Calculated properties

Calculations on a surface Mo atom (bonded to 10 Mo, and to N of the adsorbate; 0.2 Å above the adsorbate-free surface's top heavy atom; one of 3 alike) beside intact adsorbed Zr(NEtMe)4 on uncovered (110) face of molybdenum (surface concentration Γ = 0.65 nm⁻²) with RPBE ΔSCF on r²SCAN+rVV10 geometries (remark: its lab check passed, but had no case like this) yield a Mo 3d5/2 core-level binding energy relative to EF (calibrated against one experimental peak) of 227.76 eV and a ΔEB(Mo 3d5/2) relative to the substrate line of -0.13 eV.